Calculated properties

| crystal | symmetry | system | functional | remark | result |
|---|---|---|---|---|---|
| Bi2AsSeCl | I-4m2 | under 1 GPa pressure | TPSS | - | electronic density of states near the Fermi level (within about 0.2 eV) 0.098 states/eV per atom |
| HgCrF6 | R-3 | - | DFT (r2SCAN) | - | electronic density of states near the Fermi level (within about 0.2 eV) 0.610 states/eV per atom; spin polarization near the Fermi level 100 %; highest spin magnetic moment among all atomic sites 2.049 μ_B |
| SmCo3B2 | P6/mmm | - | WC | - | electronic density of states near the Fermi level (within about 0.2 eV) 1.918 states/eV per atom; spin polarization near the Fermi level 72.34 %; highest spin magnetic moment among all atomic sites 5.361 μ_B |
| VPt4Si5 | P3m1 | +2.4% equibiaxial strain in (0001), other strain components zero | r2SCAN+SOC | - | electronic density of states near the Fermi level (within about 0.2 eV) 0.352 states/eV per atom; E_strain 21.15 meV/atom; average in-plane stress (tensile positive) 8.314 GPa |
| TiZrTaSe6 | P3m1 | (0001) biaxial strain, ε = -1.5% | hybrid DFT (HSE06) | - | electronic density of states near the Fermi level (within about 0.2 eV) 0.269 states/eV per atom |
| Fe4PtPd | F-43m | spins parallel | DFT (r2SCAN) | - | electronic density of states near the Fermi level (within about 0.2 eV) 0.475 states/eV per atom; highest spin magnetic moment among all atomic sites 2.812 μ_B |
| Co5Ni3Ag2 | Amm2 | - | DFT-PBEsol | - | electronic density of states near the Fermi level (within about 0.2 eV) 1.161 states/eV per atom; spin polarization near the Fermi level -73.21 %; highest spin magnetic moment among all atomic sites 1.767 μ_B |
| C15 ZrCo2 | - | +1.5% equibiaxial strain in (001), other strain components zero | HSE12 | - | electronic density of states near the Fermi level (within about 0.2 eV) 0.605 states/eV per atom; E_strain 7.672 meV/atom; average in-plane stress (tensile positive) 5.930 GPa |
| Lu2ZnSi | P4/mmm | - | TM | doubtful | electronic density of states near the Fermi level (within about 0.2 eV) 0.451 states/eV per atom |
| Ta2Zn | Fmmm | [010] axis strained by +2%, remaining dimensions unchanged | WC | - | electronic density of states near the Fermi level (within about 0.2 eV) 0.808 states/eV per atom; mean Fermi velocity ⟨v_F⟩ 4.348 10⁵ m/s |
| Pd7PbP2 | I4/mmm | +2.4% equibiaxial strain in (001), other strain components zero | WC | doubtful | electronic density of states near the Fermi level (within about 0.2 eV) 0.499 states/eV per atom |
| CoPdSi | P4/nmm | - | MS-PBEl | - | electronic density of states near the Fermi level (within about 0.2 eV) 0.705 states/eV per atom |
| RhNiCu3Al5 | P4mm | +2% equibiaxial strain in (100), other strain components zero | r2SCAN+SOC | - | electronic density of states near the Fermi level (within about 0.2 eV) 0.304 states/eV per atom |
| K2MgCoH6 | P-3m1 | - | DFT (r2SCAN) | - | electronic density of states near the Fermi level (within about 0.2 eV) 0.298 states/eV per atom; Hill shear modulus 16.30 GPa; modulus of elasticity (Hill average) 39.71 GPa; elastic stiffness c11 39.08 GPa; elastic stiffness c12 13.37 GPa; elastic stiffness c13 1.21 GPa |
| CoNi4Cu3 | Cmm2 | - | DFT (LDA) | - | electronic density of states near the Fermi level (within about 0.2 eV) 1.183 states/eV per atom; spin polarization near the Fermi level -65.21 %; highest spin magnetic moment among all atomic sites 1.493 μ_B |
| MgGe12 | - | atomically thin sheet | DFT (r2SCAN) | - | electronic density of states near the Fermi level (within about 0.2 eV) 0.394 states/eV per atom |
| MoMn3S4 | P-43m | - | DFT-PBEsol | doubtful | electronic density of states near the Fermi level (within about 0.2 eV) 0.626 states/eV per atom; spin polarization near the Fermi level 81.68 %; highest spin magnetic moment among all atomic sites 3.103 μ_B |
| CuIn3Bi3 | Fmm2 | - | hybrid DFT (HSE06) | - | electronic density of states near the Fermi level (within about 0.2 eV) 0.412 states/eV per atom |
| A15 Nb3In | - | - | SCAN | - | electronic density of states near the Fermi level (within about 0.2 eV) 1.444 states/eV per atom |
| La2PO2 | I4/mmm | - | DFT-PBEsol | - | electronic density of states near the Fermi level (within about 0.2 eV) 0.268 states/eV per atom |
| MgTiAg4 | Cmmm | - | DFT (r2SCAN) | - | electronic density of states near the Fermi level (within about 0.2 eV) 0.443 states/eV per atom |
| TaRuCoAl | Pmmm | - | AM05 | - | electronic density of states near the Fermi level (within about 0.2 eV) 0.673 states/eV per atom; mean Fermi velocity ⟨v_F⟩ 3.142 10⁵ m/s; spin polarization near the Fermi level 30.07 %; highest spin magnetic moment among all atomic sites 0.498 μ_B |
| Au3Cu3Ga2 | Pmmm | - | r2SCAN+SOC | - | electronic density of states near the Fermi level (within about 0.2 eV) 0.275 states/eV per atom |
| NbMo7 | P4/mmm | +1.2% shear strain between [100] and [001] | DFT-PBEsol | - | electronic density of states near the Fermi level (within about 0.2 eV) 0.547 states/eV per atom; E_strain 0.721 meV/atom; τ 1.226 GPa |